DFT results

tantalum niobium carbide TaNbC2 in R-3m, (10-10) face, 4.6 Å thin film by PET-MAD-S 1.6 (machine-learned potential) => E_surf 3.80 J/m^2
titanium gallium arsenide Ti2GaAs3 in P-6m2, (11-20) face, 3.6 Å thin film by DFT (r2SCAN) (remark: doubtful: it includes the strain energy of another functional's geometry) => E_surf 0.75 J/m^2